At the WC level, In3Sb2As in I4/mmm (-0.8% uniaxial strain along [110]) shows an electronic DOS in a window of about ±0.2 eV centered on the Fermi energy of 0.573 states/eV per atom.
According to HSE06, Cu2GeSTe2 in Imm2, no. 44 (shear strain of +1.5% between the [100] and [010] directions) has an electronic DOS in a window of about ±0.2 eV centered on the Fermi energy of 0.127 states/eV per atom, an energy relative to the unstrained structure of 0.326 meV/atom and a σ_shear of 0.292 GPa.